Formula & Symmetry & Functional & Calculated widest gap near the Fermi level [eV] & Calculated gap between filled and empty levels [eV] \\
\hline
triclinic MgPb$_6$S$_7$ & #2 & DFT-HSE06 & 1.270 & 1.270 \\